Task: estimate the r²SCAN molecular dynamics result for the recoil ejection of SiF from the surface of fluorine-modified silicon (100) (starting surface: clean, p(2×2) asymmetric dimers, amount added: 5.1 atoms/nm²) (single trajectory, recoil energy 8.243 eV, whole SiF group kicked along the outward surface normal, 3 Si–Si bonds to the surface, group's Si atom 1.51 Å below the topmost atom, 1.18 nm² cell, 0 K).
Answer: kinetic energy of SiF along the surface normal at t = 109.4 fs 0.83 eV and kinetic energy of SiF along the surface normal at t = 135.55 fs 0.59 eV